DFT results

Calculations on the orthorhombic Al3P2As(010) surface [Imm2] (11.8 Å thin film) with WC yield a conduction band minimum below the vacuum level of 4.5 eV.